Simulation summary

crystal; method; total-energy difference E − E_R-3c [meV per atom]
ilmenite NbLiO3; SevenNet-l3i5+D3(BJ) (machine-learned potential); -4.61